Calculated properties

| crystal | system | method | remark | energy of the segregated solute minus that of the solute on a substitutional site in bulk RhAl [eV] |
|---|---|---|---|---|
| Nb→Rh substitution (Nb in place of Rh) at the Σ3 (112)[1-10] symmetric tilt GB in CsCl-structure RhAl | substituting on the most compressed Rh site, one solute atom per 0.87 nm² | r2SCAN | not checked against measurements | -0.06 |